| crystal | symmetry | theory | remark | result |
|---|---|---|---|---|
| Ba7NiTa16O48 | Cm | B3LYP | the magnetic order is undecided | maximum local magnetic moment 1.68 μ_B; μ_0M_s 0.02 T |
| orthorhombic GeSe2Sr | Pmc2_1, no. 26 | derived from HSE06, and from the study of doping limits (r2SCAN, against HSE06's band edges) | - | energy difference between the n-type and p-type doping limits 1.27 eV |
| cubic In3MgPd2 (111) surface | Fd-3m, no. 227 | r²SCAN | - | specific surface energy 0.7 J/m2 |
| ThCr2Ge2C | P4/mmm | r²SCAN | - | incompressibility 135 GPa |
| CuB11S12O54 | P1 | r2SCAN+rVV10 | - | calculated energy gap 0.8 eV |
| triclinic F12H12HfNbO4 | P-1, no. 2 | r2SCAN+rVV10 | - | cell volume per atom 10 Å3/atom |
| cubic O4Rh2Sr | Fd-3m, no. 227 | r²SCAN | - | formation energy from the elements -1.5 eV per atom |
| tetragonal NNb2Ti | P4/nmm, no. 129 | r²SCAN | - | magnetization M 0.0 μB/atom |
| monoclinic Ag4K2S3 | C2/m, no. 12 | r2SCAN+rVV10, with faces that a learned potential relaxed and DFT didn't | - | 5 nm particle formation energy from slabs optimized with a machine learning potential rather than DFT -0.522 eV per atom |
| orthorhombic antiperovskite Ba3OSi (001) surface | - | r²SCAN | - | specific surface energy 0.5 J/m2 |
| rhombohedral O12OsY6 | R-3, no. 148 | r²SCAN | - | incompressibility 154 GPa |
| triclinic FeO8P2SrZn | P-1, no. 2 | HSE | - | formation energy from the elements -2.4 eV per atom |
| triclinic O32ReZr15 | P1, no. 1 | r²SCAN | - | density 6.06 g/cc; E_compound − E_competing phases 30 meV atom⁻¹; cohesion energy 7.41 eV per atom |
| orthorhombic Ce2Ni2Zn (112) surface | Immm, no. 71 | r²SCAN | - | E_vac − EF 2.9 eV |
| CaWO4 | I41/a | G0W0@r2SCAN | - | calculated G0W0 band gap 6.53 eV |
| tetragonal ordered Sn0.75Ge0.25 | P-4m2, no. 115 | r²SCAN | - | density 5.55 g/cc; E_compound − E_competing phases 40 meV atom⁻¹; cohesion energy 3.38 eV per atom; D(EF) 0.04 per eV per atom |